HSE run on cubic BAs, Ti_B, charge 0, spin moment 1 μ_B, Ti off-site after relaxation, vacancy–interstitial-like geometry (remark: its small supercell probably lowers the symmetry; rough, as its electronic state depends on the k-points) finished: Ti–As distance (5th nearest As among the neighbors of Ti and of its original site) = 2.61 angstrom, stretching constant k(Ti–As) for the 5th nearest As among atoms neighboring Ti or its starting site = 6.0 eV/Å², Ti–As distance (6th nearest As among the neighbors of Ti and of its original site) = 2.62 angstrom, stretching constant k(Ti–As) for the 6th nearest As among atoms neighboring Ti or its starting site = 4.9 eV/Å², Ti–As distance (7th nearest As among the neighbors of Ti and of its original site) = 3.91 angstrom, stretching constant k(Ti–As) for the 7th nearest As among atoms neighboring Ti or its starting site = 0.5 eV/Å²